formula	case	functional	remark	result
rearranged form of bare β-Si3N4(0001)	one impact of a neutral 25 eV N atom, incident along the normal, aimed at a point 0.1 Å from the highest Si atom, on a line that passes 0.10 Å from Si 0.6 Å below the top and 1.66 Å from N at the top, slab at 0 K, at the moment of the greatest force on the projectile	r2SCAN molecular dynamics	one trajectory, not a mean	force on the projectile 91.7 eV/Å; distance from the projectile to the nearest Si atom 1.12 Å; depth of the projectile (below the host's highest atom, negative above it) -0.45 Å; kinetic energy of the projectile 3.87 eV
pristine AlAs(001) c(4×4)β	reaction AsH2C(CH3)3(g) → AsHC(CH3)3* + H* (dissociative adsorption) at the two atoms of one dimer (bare As and bare As), middle dimer in its block, cell area 1.28 nm²	RPBE//r2SCAN+rVV10	not checked against measurements; other bonds change too	reaction energy (from the separated reactants to the product) 1.48 eV
OH-terminated amorphous Al₂O₃ (7.2 OH nm⁻²)	C atom (in C12H33N4Zr; bonded to 3 H and N; one of 4 alike) of reacted Zr(NEtMe)4 (turned into C12H33N4Zr (with H from the slab, on O)), coverage 0.45 × 10¹⁴ cm⁻²	r2SCAN ΔSCF on r2SCAN+rVV10 geometries	not checked against measurements; one small patch, and a learned potential made the glass; the surface is metastable, as it has a lower form; other products may be lower	core-level C 1s binding-energy shift (relative to C bonded to 3 H and N in gaseous Zr(NEtMe)4, a mean over 4 such atoms) 0.07 eV; initial-state part of the C 1s shift (relative to C bonded to 3 H and N in gaseous Zr(NEtMe)4, a mean over 4 such atoms) 0.61 eV; final-state (screening) part of the C 1s shift (relative to C bonded to 3 H and N in gaseous Zr(NEtMe)4, a mean over 4 such atoms) -0.54 eV
α-GaN	interstitial Mo, in the lowest-lying minimum on its diffusion path	DD-r2SCAN	not checked against measurements	relaxation volume (charge +3, Fermi level at the valence band top) 18.8 Å³; relaxation volume (charge +3, Fermi level at the conduction band bottom) 36.9 Å³
initially bare Ir(100), after adsorbing 0.9 Cl per nm²	reaction Cl(g) → Cl(surface), 1.18 nm² cell	RPBE//r2SCAN+rVV10	r2SCAN+rVV10 missed its lab check	mean reaction energy (from zero up to this coverage) -2.91 eV
SiH₃N(CH₃)₂* → N(CH₃)₂* + SiH₃* on Si-terminated CoSi₂(111) with 16.1 preadsorbed Si atoms/nm²	A = 1.12 nm²	rev-vdW-DF2	this method missed its lab check on clean surfaces' barriers; the clean surface's value is doubtful	energy of the transition state less that on the clean surface, both relative to the gas -0.08 eV
clean Mo(110) surface after addition of 3.6 N/nm²	recoil ejection of N from the surface, momentum imparted along the outward normal to the topmost atom, N, held to the surface by 3 N-Mo bonds, 0.84 nm² surface cell at 0 K	r2SCAN molecular dynamics	this method missed its lab check on differences between elements' cohesive energies; from the kinematics of one elastic head-on hit from behind, so not a sputtering threshold	minimum He ion energy to give the threshold recoil 10.3 eV; minimum Ne ion energy to give the threshold recoil 7.34 eV; minimum Ar ion energy to give the threshold recoil 9.24 eV; minimum Kr ion energy to give the threshold recoil 14.5 eV; minimum Xe ion energy to give the threshold recoil 20.4 eV; minimum electron energy to give the threshold recoil 43.5 keV
aqueous cleavage of the Si-O bond of Si-OH at a corner of the cube Si8O12, whose other corners bear H (a cluster model of SiO2) by acid hydrolysis with H3O⁺	3 extra explicit H2O, [etchant] = 1 M, associative pathway	PBE0-D3(BJ)/SMD//B3LYP-D4	this method missed its lab check; probably too high, as the hydronium must stay beside the bond	Gibbs energy of the reactant complex relative to the separated reactants (25 °C) 30.5 kJ/mol; Gibbs energy of the first transition state relative to the separated reactants (Si-O forms and 2 H transfers, 25 °C) 90.4 kJ/mol; Gibbs energy of the intermediate relative to the separated reactants (adduct, 25 °C) 83.3 kJ/mol; Gibbs energy of the second transition state relative to the separated reactants (Si-O breaks and 2 H transfers, 25 °C) 94.5 kJ/mol; Gibbs energy of the product complex relative to the separated reactants (25 °C) 31.8 kJ/mol